compound  case  theory  remark  result
Y-for-W substitution in amorphous W2N  mean over sites  PBEsol on r2SCAN geometries  not checked against measurements; a learned potential made the glass; some hops differ from the host atom's; sites were chosen for an easy hop of the host's atom  binding energy to a neighbouring W vacancy (positive if they attract) 1.22 eV
Cu-for-W substitution in amorphous W4N  mean over sites  PBEsol on r2SCAN geometries  not checked against measurements; a learned potential made the glass; sites were chosen for an easy hop of the host's atom  binding energy to a neighbouring W vacancy (positive if they attract) 0.00 eV; barrier to hop into a neighbouring W vacancy 0.38 eV; activation energy of the vacancy hop relative to W's own (barrier difference less binding) -0.29 eV